At the r2SCAN+rVV10 level, an uncharged 180° domain wall in an NbOI2-type monolayer of NbOClBr (Cl above, Br below) (started between two pairs of chains, two walls per 4 cells) (remark: not checked against measurements; the wall may be at a saddle, and functionals differ widely) shows a domain wall formation energy (< 0 when stripe domains are lower in energy) of 0.15 meV/Å, a w_DW from the steepest inter-row gradient of 3.9 angstrom and a max. polar off-centering between DWs divided by the monodomain value of 1. At the HSE06 on r2SCAN geometries level, a Zn atom (bonded to 4 O; 3.46 Å from the defect) at an O vacancy (charge 0; the missing O was bonded to 1 Ga and 2 Zn; nearest metals Zn at 1.3 Å, Ga at 1.6 Å, Zn at 2.2 Å, Zn at 3.4 Å and Ga at 3.4 Å) in amorphous Ga-Zn oxide (Ga:Zn = 1:2) (remark: such values missed their lab check; a learned potential made the glass) shows a ⁶⁷Zn quadrupolar coupling constant C_Q of 23.5 MHz. According to r2SCAN, an O atom (bonded to 3 Ga; 2.57 Å from the defect) at an O vacancy (charge +2; the missing O was bonded to 1 In, 2 Ga and 1 Zn; nearest metals Ga at 2.1 Å, Ga at 2.3 Å, In at 2.7 Å, Ga at 3.0 Å and Zn at 3.0 Å) in amorphous In-Ga-Zn-O (In:Ga:Zn = 2:1:1) (remark: such values missed their lab check; a learned potential made the glass; includes a lasting rearrangement of the glass) has a ¹⁷O quadrupolar coupling constant C_Q of 5.62 MHz and an EFG asymmetry parameter η of 0.38. According to r2SCAN+rVV10, a 6-layer stack of BN in Ab Bc Ab Ca Bc Ca stacking (sites lettered from the bottom, anions in capitals) (remark: not checked against measurements) has a ΔV (electrostatic potential averaged over atomic sites, layer 5 − layer 4, counted from the bottom) of -123.2 mV, an areal density of electrons transferred upward from layer 4 to layer 5 of 3.27 ×10¹² cm⁻², a ΔV (electrostatic potential averaged over atomic sites, layer 6 − layer 5, counted from the bottom) of 90.3 mV and an areal density of electrons transferred upward from layer 5 to layer 6 of -2.99 ×10¹² cm⁻². According to r2SCAN on PBEsol geometries, osmium replacing niobium at the pure edge (1/2)⟨111⟩ dislocation in niobium metal (Nb) in Im-3m (Burgers vector 1/2⟨111⟩, line along ⟨112⟩, glide plane (110), one defect per 8.0 Å of line) (remark: this method missed its lab check in other metals; only the best place tried, as it's hardly bound or is repelled) has an E_b to the dislocation, positive if attractive of -0.04 eV. At the rev-vdW-DF2 level, surface Co(CO)3(NO) splitting into Co(CO)2(NO) and CO, all adsorbed, on Co/Si-terminated CoSi(100) precovered with 5.1 CH3 per nm² (1.17 nm² cell) (remark: this method missed its lab check on clean surfaces' barriers; the surface itself rearranges; the layer rearranges into a higher form than its reference, and a lower one may exist; an adsorbed state may be short-lived; the barrier may be too high, as the path starts above the reactants' lowest state) shows an E_a from the adsorbed reactant of 0.84 eV. According to r2SCAN, an O atom (bonded to 2 In and 2 Zn; 2.91 Å from the defect) at an O vacancy holding one H (charge -1; as H on metal; the missing O was bonded to 1 In, 1 Ga and 2 Zn; nearest metals Ga at 1.5 Å, Zn at 1.9 Å, In at 2.0 Å, Zn at 2.7 Å and Zn at 2.8 Å) in amorphous In-Ga-Zn oxide (In:Ga:Zn = 5:1:6) (remark: such values missed their lab check; a learned potential made the glass; it may ionize in a larger cell; metals trap two of the electrons, and in HSE06 such forms are almost never as stable as charge +1) has a ¹⁷O quadrupolar coupling constant C_Q of 1.33 MHz and an EFG asymmetry parameter η of 0.53. According to ωB97M-V//ωB97X-D3(BJ), the gas-phase silylation Cu(dmap)2 + SiHCl3 → Cu(SiCl3)(dmap) + Hdmap (Hdmap: 1-dimethylamino-2-propanol, dmap: 1-dimethylamino-2-propoxide) has an Eckart tunneling correction factor for the highest transition state at 100 °C of 1, an Eckart tunneling correction factor for the highest transition state at 200 °C of 1, an Eckart tunneling correction factor for the highest transition state at 300 °C of 1 and an Eckart tunneling correction factor for the highest transition state at 400 °C of 1.